DFT results

Sr2Cu2TeO6Br2 [No. 14] by r2SCAN -> modulus of rigidity (G) 29.5 GPa, elastic modulus (E) 75.3 GPa, negative ratio of transverse to axial strain 0.27, theoretical density 4.93 g/cm³, bulk modulus 50.4 GPa, universal anisotropy index A^U 1.2
intermetallic SrPtSn2 [No. 63] by r2SCAN -> modulus of rigidity (G) 25.5 GPa, elastic modulus (E) 68.1 GPa, negative ratio of transverse to axial strain 0.33, theoretical density 8.21 g/cm³, bulk modulus 66.8 GPa, universal anisotropy index A^U 0.59
Cu6AuSi2 (copper gold silicide) [No. 12] by r2SCAN -> modulus of rigidity (G) 43.4 GPa, elastic modulus (E) 118 GPa, negative ratio of transverse to axial strain 0.36, theoretical density 9.01 g/cm³, bulk modulus 136 GPa, universal anisotropy index A^U 1.4
intermetallic SrCu [No. 166] by r²SCAN+rVV10 -> modulus of rigidity (G) 11.6 GPa, elastic modulus (E) 30.4 GPa, negative ratio of transverse to axial strain 0.31, theoretical density 4.10 g/cm³, bulk modulus 25.1 GPa, universal anisotropy index A^U 1.5